Computed values

calcite-type vanadium borate, transition: Curie by r2SCAN+U fit to orders → Curie–Weiss temperature Θ_CW from exchange parameters fitted to magnetic orderings 79 K, spin-wave bandwidth (total-energy mapping method) 43 meV, D_sw (energy-mapping method) 43 meV Å²
KMn2F6 in Fd-3m by DFT-PBE → ρ 2.93 g/cm3, decomposition energy (negative if stable) 24 meV per atom, cohesive energy per atom 4.26 eV per atom, D(E_F) 0.21 per eV per atom
Mg4Mn2As2Te3 in I-4m2 by DFT-r2SCAN → maximum local moment m_max 4.11 μB, magnetisation μ_0M 0.00 T, E(lowest non-FM order) − E(FM) -385 meV per magnetic atom
BaBe(OH)4 in I41/a by r2SCAN+rVV10 → volume 10.1 Å^3/atom
Te3SeO8 in P-1 by DD-r2SCANH with spin-orbit coupling → difference between the lowest direct and fundamental band gaps (E_dir − E_g) in DD-r2SCANH 0.04 eV
Sc2MnGa6 in Fm-3m, double counting: fixed, kelvin: 600 by PBEsol+DMFT at 600 K with a fixed double counting, paramagnetic → DMFT-calculated electronic gap of the paramagnet 0.0 eV, largest screened local moment along one axis from paramagnetic DMFT 2.2 μB, maximum root-mean-square z component of the instantaneous local moment in DMFT 2.71 μB
Zr3Si in Pm-3n by DFT-r2SCAN → volume 20.1 Å^3/atom
Mn4Al in P4_12_12, transition: Néel by r2SCAN disordered spins → mean-field Néel temperature T_N from disordered spin configurations 948 K
Co3InSnGe in Cmmm by DFT-r2SCAN → maximum local moment m_max 1.52 μB, magnetisation μ_0M 0.00 T, Fermi-level spin polarization magnitude 0.0 %, E(lowest non-FM order) − E(FM) -5 meV per magnetic atom
ZnCo4O5 in I-4 by DFT-r2SCAN → maximum local moment m_max 2.33 μB, magnetisation μ_0M 0.00 T, E(lowest non-FM order) − E(FM) -97 meV per magnetic atom
potassium ferrate (K2FeO4) in Fd-3m by r2SCAN+U → volume 16.1 Å^3/atom
MnPt2Cu in P4/mmm by DFT-r2SCAN → ρ 15.02 g/cm3, decomposition energy (negative if stable) 22 meV per atom, cohesive energy per atom 5.09 eV per atom, D(E_F) 0.37 per eV per atom
rhenium tetrachloride (ReCl4) in P2/c by r2SCAN+rVV10 → formation enthalpy -0.88 eV per atom
CeRh in Cmcm by DFT-PBE → formation enthalpy -0.75 eV per atom
fcc aluminum by DFT-r2SCAN → shear modulus G 43 GPa, elastic modulus 113 GPa; vs lab value: shear modulus = 26.2 GPa (fcc, 99.996 mass% purity), Young's modulus = 69 GPa (wire)
RbNa2BP2 in I4/mmm by r2SCAN+rVV10 → formation enthalpy -0.50 eV per atom
Li2CuAuO4 in Cmme by DFT-r2SCAN → formation enthalpy -1.08 eV per atom
red lead (Pb3O4) in C2/m by DFT-r2SCAN → magnetic moment per atom 0.00 μB/atom
CaFe2Co2B4 in P-4, ISPIN = 1 by DFT-r2SCAN → formation enthalpy -0.26 eV per atom
CoBeP in Pnma by DFT-r2SCAN → magnetic moment per atom 0.00 μB/atom
Cs2NaFe3O6 in P21 by DFT-r2SCAN → ρ 4.54 g/cm3, cohesive energy per atom 4.55 eV per atom
Fr2PaOF5 in I4mm by DD-r2SCANH with spin-orbit coupling → calculated energy band gap 8.81 eV
TbBi2O4I in P4/mmm by DFT-PBE → ρ 8.36 g/cm3, decomposition energy (negative if stable) -50 meV per atom
AcSI in R-3m by DFT-r2SCAN → formation enthalpy -2.27 eV per atom